First-principles data

HSE06 on r2SCAN geometries predicts that Ru interstitial migration in TiN [Fm-3m, cubic] (remark: not checked against measurements; a hybrid on so coarse a k-mesh is unreliable in a metal) has a migration barrier (in all three dimensions) of 0.74 eV. PBEsol on r2SCAN geometries predicts that vacancy-mediated Al diffusion in MoP [P-6m2, hexagonal] (on the P sublattice, in a pair with one P vacancy) (remark: not checked against measurements; activation energies built on it missed their lab check) has a migration barrier (within the (001) plane) of 1.91 eV, a upper bound on the migration barrier (in all three dimensions) of 4.91 eV and a top of the highest hop in which the guest moves (above the lowest guest-vacancy pair) of 1.30 eV. PBEsol gives the Ti adatom on Al-terminated L10 TiAl(001) (without reconstruction, thermodynamically most stable termination) (remark: the same calculation in r2SCAN missed its lab check on pure metals' adatoms; its lowest form is Ti on Al's site plus Al adatom; uses lower magnetic states in which it wasn't relaxed) a migration barrier of 1.65 eV, an activation energy of diffusion, formation plus migration (stoichiometric crystal at 300 °C) of 2.38 eV and a migration barrier counted from the lowest metastable state on its path of 0.94 eV. optB86b-vdW on r2SCAN geometries gives vacancy-mediated Ti diffusion in Nb [Im-3m, cubic] (on the Nb sublattice, in a pair with one Nb vacancy) (remark: not checked against measurements) a migration barrier (in all three dimensions) of 0.57 eV, a top of the highest hop in which the guest moves (above the lowest guest-vacancy pair) of 0.49 eV and a solute-vacancy binding energy (positive if they attract) of 0.13 eV. r²SCAN gives K migration by the interstitial mechanism in α-quartz SiO2 [P3221] (path: the lowest for long-range travel along one line, charge +1) (remark: not checked against measurements) a migration barrier of 0.06 eV. PBEsol predicts that the Al adatom on Al/Pt-terminated fluorite PtAl2(110) (ideal bulk-truncated surface) (remark: the same calculation in r2SCAN missed its lab check on pure metals' adatoms; this ideal face wouldn't be stable in equilibrium) has a migration barrier (along [-110]) of 0.80 eV and a migration barrier (across [-110]) of 1.66 eV. r²SCAN gives vacancy-mediated Cu diffusion in MoN [Pnma, orthorhombic] (on the Mo site, paired with a V_Mo, axes b < c < a) (remark: not checked against measurements; the perfect host can distort, which makes this less sure; a structure wasn't relaxed in its final electronic state; activation energies built on it missed their lab check) a migration barrier (along [010]) of 2.55 eV, a upper bound on the migration barrier (within the (100) plane) of 2.88 eV, a upper bound on the migration barrier (in all three dimensions) of 3.12 eV and a top of the highest hop in which the guest moves (above the lowest guest-vacancy pair) of 2.55 eV. r²SCAN predicts that the surface monovacancy on fcc Al(311) (larger 132-site slab cell, bulk-terminated surface) (remark: this method missed its lab check on pure metals' adatoms) has a migration barrier (along [0-11]) of 0.53 eV and a migration barrier (across [0-11]) of 0.82 eV. RPBE on r2SCAN geometries predicts that vacancy-mediated Al diffusion in ZrN [Fm-3m, cubic] (on the Zr sublattice, in a pair with one Zr vacancy) (remark: not checked against measurements; activation energies built on it missed their lab check) has a migration barrier (in all three dimensions) of 3.68 eV and a top of the highest hop in which the guest moves (above the lowest guest-vacancy pair) of 1.73 eV. DD-PBE0 gives diffusion of the interstitial H in bulk diamond-cubic Si (net charge -1 e) (remark: not checked against measurements; no finite-size charge correction) a migration barrier of 0.42 eV. RPBE predicts that the Hf self-interstitial in Hf2Si [I4/mcm, tetragonal] (remark: the same calculation in r2SCAN missed its lab check on diffusion in compounds; a lower path may exist) has a migration barrier (in the basal plane) of 0.26 eV, an activation energy of diffusion, formation plus migration (in the basal plane, stoichiometric crystal at 300 °C) of 7.40 eV, a migration barrier (along c) of 0.66 eV and an activation energy of diffusion, formation plus migration (along c, stoichiometric crystal at 300 °C) of 7.81 eV. r²SCAN gives a single titanium atom adsorbed on the Si/Ti-terminated (010) face of TiSi in the FeB structure (ideal bulk-truncated surface) (remark: this method missed its lab check on pure metals' adatoms; its lowest form is Ti on Si's site plus Si adatom; uses lower magnetic states in which it wasn't relaxed; this ideal face wouldn't be stable in equilibrium) a migration barrier (across [001]) of 1.56 eV, an activation energy of diffusion, formation plus migration (across [001], stoichiometric crystal at 300 °C) of 2.55 eV and a saddle-point energy relative to the unreconstructed defect (across [001]) of 0.94 eV.